DFT results

We ran DFT (PBEsol) on the band of the antisymmetric Si-O stretch of O bonded to two Si (one mode per cell) at the reacting site after the step O-H* + SiMe3(NMe2) → O-SiMe3* + HNMe2 on α-quartz SiO2(10-10) surface with 7.6 vicinal silanols/nm² (in-plane cell area of 1.3 nm²) (remark: not checked against measurements; the product may have lower forms; rough, from few k-points) and found that its infrared intensity (per cell, summed over both in-plane directions) is 130 km/mol.